DFT results

Within PBE, the neutral Ge self-interstitial in Si2CGe in R3m (28 atoms/cell) is found to have a density of states within about 0.4 eV of the Fermi energy of 0.193 states/eV per atom.
The (100) surface plane of Sr2HfRuO6 in I4/m (film 11.4 angstroms in thickness) was studied in PBE, where its γ_surf equals 1.13 J m-2.
The (001) surface of RuNiSi2 in P21 (13.7 Å film) was studied in PBE, where its vacuum work function equals 4.45 eV.
Within MACE-MPA-0 (machine-learned potential), Y3ScIn2N6 in Pmmm is found to have a VRH shear modulus G of 103.2 GPa, a polycrystalline Young's modulus (Hill) of 253.2 GPa, a highest Γ-point phonon frequency of the simulation cell of 539.1 cm-1, an excess enthalpy over a mechanical mixture of Pmmm Sc2InN3 and Pmmm Y2InN3 of 24.81 meV per atom, a VRH Poisson's ratio of 0.228 and a polycrystalline longitudinal sound velocity of 6.814 km/s.